When a substitutional phosphorus impurity at the oxygen site (P<sub>O</sub>) in La<sub>2</sub>OS<sub>2</sub> (space group Ibam) (1 in every 6 substituted) is calculated with DFT-LDA, the calculated largest energy gap near the Fermi level is 0.493 eV and the calculated energy gap between occupied and unoccupied states is 0.000 eV.